{"formula": "AlCaPt", "sg": "P4/nmm, #129", "case": "Ca-site Na, 1/8 substitution", "xc": "DFT-r2SCAN", "lattice constant a [Å]": 4.229, "lattice constant c [Å]": 7.009, "mean distance from the doped site to its 9 nearest neighbours [Å]": 3.212, "change in volume per atom [%]": -0.594}
{"formula": "neptunium dodecaboride", "sg": "Fm-3m, #225", "case": "B-site C, 2.08% C substitution", "xc": "DFT-PBEsol", "lattice constant a [Å]": 7.393, "mean distance from the doped site to its 5 nearest neighbours [Å]": 1.700, "change in volume per atom [%]": -0.826}
{"formula": "Y6P3TeSe2", "sg": "P-1", "case": "As substituting for P (site 2 of 2), 1 in 9", "xc": "DFT-r2SCAN", "lattice constant a [Å]": 4.067, "lattice constant b [Å]": 8.278, "lattice constant c [Å]": 9.221, "mean distance from the doped site to its 6 nearest neighbours [Å]": 2.860, "change in volume per atom [%]": 0.437}
{"formula": "CuGe4Pt3Y2", "sg": "C222, #21", "case": "Pt-site Ir (4-fold site), 1/9 substitution", "xc": "DFT-r2SCAN", "lattice constant a [Å]": 5.928, "lattice constant b [Å]": 5.940, "lattice constant c [Å]": 10.26, "mean distance from the doped site to its 4 nearest neighbours [Å]": 2.459, "change in volume per atom [%]": -0.349}